Simulation summary

| Compound | Space group | Case | Method | Lattice thermal conductivity (κxx + κyy + κzz)/3 at 600 K in r2SCAN [W/(m·K)] |
|---|---|---|---|---|
| tetragonal ZrGeO4 | I41/amd | temperature: 600 | Boltzmann equation in r2SCAN | 6.9 |